[PBEsol] Ga3NPSb [Cm], (010) surface, 5.6 Å film: CBM depth below vacuum = 4.6 eV
[r²SCAN+D3(BJ)] SnPtO4 [C2/m], sheet, 2 layers: CBM depth below vacuum = 5.2 eV
[HISS] KGeF3, (100) film, about 14 Å thick (on the ordered crystal's own axes), with Rb for the outermost K: CBM depth below vacuum = 1.0 eV
[r2SCAN] GeSiC [I41md], (110) face, 4.7 Å film: CBM depth below vacuum = 3.2 eV
[r2SCAN] ScBiS2 [C2/c], (010) face, 5.5 Å film: CBM depth below vacuum = 4.3 eV
[r2SCAN] YbBr2 [Pbcn], (001) surface, 10.8 Å film: CBM depth below vacuum = 2.6 eV
[HSE06] perovskite strontium hafnium sulfide, (100) face, 3.5 Å film: CBM depth below vacuum = 4.1 eV
[PBEsol] Ca2SnTe3 [P-3m1], (11-20) surface, 13.4 Å film: CBM depth below vacuum = 3.2 eV
[PBEsol] Pb3CdTe4 [R-3m], (11-20) face, 9.0 Å film: CBM depth below vacuum = 4.0 eV
[TASK] SnZrO3 [R-3], atomically thin sheet, 1 layer: CBM depth below vacuum = 1.8 eV
[PBEsol] KBr3 [P-1], (001) surface, 7.0 Å film: CBM depth below vacuum = 3.9 eV
[r2SCAN] MgHgSe2 [Pna21], (100) surface, 7.4 Å film: CBM depth below vacuum = 4.2 eV